Simulation summary

[HSE12s] RuCo2Ni3Al6 (I4mm), neutral Al monovacancy (site 3 of 3), 24-site supercell: DOS within ~0.4 eV of E_F = 0.248 states/eV per atom, spin polarisation in the vicinity of the Fermi level = -0.82 %, total spin magnetic moment of the cell = 6.777 μ_B, maximum spin magnetic moment on a single atom = 1.720 μ_B